DFT results

| Compound | Symmetry | System | Method | Calculated band gap [eV] |
|---|---|---|---|---|
| Ga₂AlAs₃ (100) | C2 | t_film = 18.0 Å | HSE03 | 1.41 |
| ordered Hf₀.₅Ti₀.₅Ge₂ (110) | C2/m | t_film = 8.9 Å | r²SCAN | 0.00 |